Simulation summary

Within PET-MAD-S 1.6 (machine-learned potential), InGaN2 (R-3m) (at 3 GPa) is found to have an average κL at 300 K of 7.282 W m-1 K-1, a lattice thermal conductivity perpendicular to the c axis at 300 K of 6.920 W m-1 K-1, a phonon thermal conductivity along the c-axis at 300 K of 8.005 W m-1 K-1 and an orientation-averaged phonon thermal conductivity at 300 K for isotopically pure material of 7.297 W m-1 K-1.
Within PBEsol, Sc2InGaN4 (R3m) (remark: doubtful) is found to have an average κL at 300 K of 5.729 W m-1 K-1, a phonon thermal conductivity along the c-axis at 300 K of 3.476 W m-1 K-1 and an orientation-averaged phonon thermal conductivity at 300 K for isotopically pure material of 5.740 W m-1 K-1.
chalcopyrite MgSiP2 was studied in PET-MAD-S 1.6+D3(BJ) (machine-learned potential), where its average κL at 300 K equals 28.93 W m-1 K-1, its lattice thermal conductivity perpendicular to the c axis at 300 K equals 29.53 W m-1 K-1, its phonon thermal conductivity along the c-axis at 300 K equals 27.72 W m-1 K-1 and its orientation-averaged phonon thermal conductivity at 300 K for isotopically pure material equals 29.69 W m-1 K-1.
MgZnO2 (P4/mmm) (superlattice with 1/1 periodicity) was studied in PET-OMat-S (machine-learned potential), where its average κL at 300 K equals 12.19 W m-1 K-1, its lattice thermal conductivity perpendicular to the c axis at 300 K equals 12.57 W m-1 K-1, its phonon thermal conductivity along the c-axis at 300 K equals 11.44 W m-1 K-1 and its orientation-averaged phonon thermal conductivity at 300 K for isotopically pure material equals 12.46 W m-1 K-1.
Within r2SCAN, GaAlN2 (P3m1) (remark: doubtful: two programs disagree under PBEsol) is found to have an average κL at 300 K of 191.3 W m-1 K-1, a phonon thermal conductivity along the c-axis at 300 K of 139.5 W m-1 K-1 and an orientation-averaged phonon thermal conductivity at 300 K for isotopically pure material of 205.9 W m-1 K-1.
Experiment gives ZnO (P63mc) a thermal conductivity of 60 W/(m K) (ceramic, 298 K, 0.5% porosity). B3 ZnO was studied in PBEsol, where its average κL at 300 K equals 51.18 W m-1 K-1 and its orientation-averaged phonon thermal conductivity at 300 K for isotopically pure material equals 57.49 W m-1 K-1.
Within PET-OMat-S (machine-learned potential), B2NP (Pmn21) (-2.25% [010] uniaxial strain) is found to have an average κL at 300 K of 63.53 W m-1 K-1 and an orientation-averaged phonon thermal conductivity at 300 K for isotopically pure material of 66.90 W m-1 K-1.
Li3NbS4 (P-43m) was studied in PBEsol (remark: doubtful: two programs disagree under PBEsol), where its average κL at 300 K equals 1.930 W m-1 K-1 and its orientation-averaged phonon thermal conductivity at 300 K for isotopically pure material equals 1.930 W m-1 K-1.
LiHfPtGa (F-43m) was studied in r2SCAN, where its average κL at 300 K equals 12.39 W m-1 K-1 and its orientation-averaged phonon thermal conductivity at 300 K for isotopically pure material equals 12.70 W m-1 K-1.
As measured, unstrained HfO2 (phase not stated) has a thermal conductivity of 1.67 W/(m K) (311 K). ferroelectric orthorhombic HfO2 (+1% [100] uniaxial strain) was studied in PET-OMAD-S (machine-learned potential), where its average κL at 300 K equals 9.709 W m-1 K-1 and its orientation-averaged phonon thermal conductivity at 300 K for isotopically pure material equals 9.738 W m-1 K-1.
Ba2ZrSnO6 (Fm-3m) was studied in PBEsol (remark: doubtful: two programs disagree under PBEsol), where its average κL at 300 K equals 6.678 W m-1 K-1 and its orientation-averaged phonon thermal conductivity at 300 K for isotopically pure material equals 6.744 W m-1 K-1.
Within r2SCAN, Zn3S2Te (I-4m2) (-0.5% [001] uniaxial strain) is found to have an average κL at 300 K of 12.40 W m-1 K-1, a lattice thermal conductivity perpendicular to the c axis at 300 K of 14.23 W m-1 K-1 and an orientation-averaged phonon thermal conductivity at 300 K for isotopically pure material of 13.05 W m-1 K-1.